First-principles data

According to HSE06 ΔSCF on r²SCAN+rVV10 geometries, an Al atom (bonded to 3 C, and to O and Al of the surface) of intact adsorbed AlEt3 on bare alpha-Al2O3 (0001) (θ = 0.73 nm⁻²) (remark: its lab check passed, but had no case like this; its calibration, in a metal, may not carry over; at best metastable, as a reacted form is lower) has an Al 2p3/2 binding energy (referenced to the vacuum level of the adsorbate-free surface, calibrated to one measured line) of 78.31 eV.